Calculated properties

## beta-Si3N4 (P63/m), Mg on Si's site next to O on N's site, charge 0, spin 1/2, on the N site with 3 Si at a mean 1.74 Å, about C1 symmetry, nucleus: O with 2 Si at 1.68 to 1.70 Å and 1 Mg at 1.96 Å, part of the defect, 3.2 Å from the atom with the most spin
PBEsol on HSE06 geometries results
¹⁷O A$_{iso}$: 1.02 MHz
¹⁷O axial hyperfine parameter b with A∥ = a + 2b: -0.21 MHz
¹⁷O quadrupolar coupling constant C$_Q$: -5.06 MHz
N↑ − N↓ in the atom's Voronoi cell: 0.000 electrons